With HSE12s, we obtain for monoclinic FeTeO3F (P21/c) (remark: not the ground state) a largest spin moment on one atom of 4.285 μB. Calculations on neutral antisite technetium on the chlorine sublattice in trigonal CoTcCl6 (P-31m) (24-atom cell) with r2SCAN+rVV10 yield a largest spin moment on one atom of 2.559 μB. Calculations on a neutral oxygen monovacancy in monoclinic Ba2Mn2As2O (C2/m) (28-atom cell) with r2SCAN meta-GGA (remark: doubtful) yield a largest spin moment on one atom of 4.289 μB. Calculations on tetragonal Cu2ZnO4 (I41/amd) with r2SCAN+D3(BJ) (remark: not the ground state) yield a largest spin moment on one atom of 1.032 μB. Calculations on carbon at the oxygen position (site 3 of 4) in orthorhombic TaVO5 (Pnma) (1 in 20) with LDA+U (remark: doubtful: differences from other cells or methods may come from unequal k-meshes, smearings or other settings) yield a largest spin moment on one atom of 0.653 μB. With HSE06 hybrid DFT, we obtain for melilite-type Ba2CuGe2O7 a largest spin moment on one atom of 0.770 μB. Calculations on manganese at the hafnium position in OII-hafnium oxide (1 in 8) with HISS (remark: doubtful: differences from other cells or methods may come from unequal k-meshes, smearings or other settings) yield a largest spin moment on one atom of 2.851 μB. Calculations on tetragonal K2NiO2 (I4/mmm) with HISS yield a largest spin moment on one atom of 1.510 μB.